First-principles data

formula, symmetry, case, theory, conduction-band effective mass [m_e], observed
GeSi11, C2, +2.25% shear strain between [100] and [010], PBEsol, 0.34, -
GaZnInO4, R3m, -, LDA, 0.20, GaZnInO4 (amorphous): electron mass 0.34 m_e
ordered Hf0.5Ti0.5O2, R-3m, at 10 GPa, PBEsol, 0.89, -
CuAu-ordered Al0.5In0.5As, -, +0.8% uniaxial strain along [110], PBEsol, 0.05, -
Sc3C2Cl, P-3m1, -, rSCAN, 0.41, -
ordered CdTe0.75Se0.25, P-43m, +1.8% shear strain between [001] and [110], PBEsol, 0.05, -
Hf2SnS3Se3, -, "nanosheet, +3% biaxial strain in its plane", r2SCAN, 0.44, -
Mo4S5Se3, P3m1, -, PBE+D3(BJ), 0.65, -